DFT results

compound	symmetry	case	theory	E_surf [J/m2]
Cu2AgSbS4	I-42m, no. 121	(213) surface	r2SCAN+rVV10	0.51